Simulation summary

Ni$_2$SeS$_3$, neutral Se monovacancy in a sheet, 36-atom supercell, referenced to the pure elements by HSE06 -> defect formation energy 0.6 eV
HfPd$_5$Zn intermetallic (space group #123), neutral antisite Zn on the Hf sublattice, 28-atom supercell, referenced to the pure elements by BEEF-vdW (remark: doubtful: it includes the strain energy of another functional's geometry) -> defect formation energy 2.2 eV